DFT results

We ran HSE06 on r²SCAN geometries on an In atom (bonded to 5 O at 2.05 to 2.32 Å) in amorphous InGaZnO4 (defect-free, quenched sample 4) (remark: such values missed their lab check, which had only other elements; a learned potential made the glass) and found that its ¹¹⁵In C_Q is 408 MHz.